formula, system, theory, remark, result
aqueous cleavage of the Si-Si bond of SiH2(NH2)-SiH3 (a cluster model of silicon-rich nitride) by HF, "3 further explicit waters, etchant at 1 mol/L, associative path", ωB97M-V/SMD//B3LYP-D4, this method missed its lab check, fourth transition-state electronic energy relative to separated reactants (2×H transfer) -16.8 kJ/mol; ΔE_el(separated reactants → product complex) -206.7 kJ/mol
"Si nitride Si-N bond cleavage by OH⁻ (SiF3-NHSiH3 cluster, aqueous phase)", "4 further explicit waters, etchant at 1 mol/L, associative path", ωB97M-V/SMD//B3LYP-D4, this method missed its lab check, electronic energy of the fourth transition structure (breaking of the Si–N bond) measured from the reactants at infinite separation -110.2 kJ/mol; ΔE_el(separated reactants → product complex) -173.8 kJ/mol
the aqueous cleavage of the Si-N bond of SiF3-NHSi(OH)3 (a cluster model of silicon nitride) by water, "3 further explicit waters, in pure water, associative path", ωB97M-V/SMD//B3LYP-D4, "this method missed its lab check; no saddle was found, so a constrained structure stands in for it", electronic energy of the fourth transition structure (breaking of the Si–N bond) measured from the reactants at infinite separation -64.2 kJ/mol